First-principles data

| Crystal | Space group | Method | Result |
|---|---|---|---|
| PaK$_2$F$_7$ | #15 | r2SCAN meta-GGA | nearest-neighbour bond length d(Pa–F) 2.16 angstrom; nearest-neighbour bond length d(K–F) 2.64 angstrom |
| Zn$_6$Mg$_2$Sr | #71 | r2SCAN meta-GGA | first-neighbor distance r(Zn–Zn) 2.43 angstrom; nearest-neighbour bond length d(Mg–Zn) 2.74 angstrom; nearest-neighbour bond length d(Sr–Zn) 3.14 angstrom |
| Ga$_3$Ru$_4$Zr$_2$ | #12 | r2SCAN meta-GGA | first-neighbor distance r(Ga–Ga) 2.44 angstrom; nearest-neighbour bond length d(Ru–Ga) 2.53 angstrom; nearest-neighbour bond length d(Zr–Ru) 2.66 angstrom |
| Pt$_9$NiCo$_2$ | #123 | r2SCAN meta-GGA | nearest-neighbour bond length d(Co–Pt) 2.72 angstrom; nearest-neighbour bond length d(Ni–Pt) 2.73 angstrom; first-neighbor distance r(Pt–Pt) 2.73 angstrom |
| Mn$_2$SrB$_6$ | #71 | r2SCAN meta-GGA | first-neighbor distance r(B–B) 1.78 angstrom; nearest-neighbour bond length d(Mn–B) 2.17 angstrom; nearest-neighbour bond length d(Sr–B) 2.91 angstrom |
| C$_6$H$_8$N$_2$O$_2$S | #2 | r2SCAN+rVV10 | nearest-neighbour bond length d(C–H) 1.09 angstrom; nearest-neighbour bond length d(C–O) 1.21 angstrom; nearest-neighbour bond length d(C–N) 1.36 angstrom; nearest-neighbour bond length d(C–S) 1.79 angstrom |
| GaTaTiN | #187 | r2SCAN meta-GGA | nearest-neighbour bond length d(Ti–N) 2.07 angstrom; nearest-neighbour bond length d(Ta–N) 2.18 angstrom; nearest-neighbour bond length d(Ti–Ga) 2.76 angstrom; nearest-neighbour bond length d(Ta–Ga) 2.80 angstrom |
| PdBaAs | #109 | r2SCAN+rVV10 | nearest-neighbour bond length d(Pd–As) 2.53 angstrom; nearest-neighbour bond length d(Ba–Pd) 3.35 angstrom |